First-principles data

DD-r2SCANH predicts that Ca$_{4}$H$_{8}$N$_{2}$ (Cm) has a calculated band gap of 3.4 eV.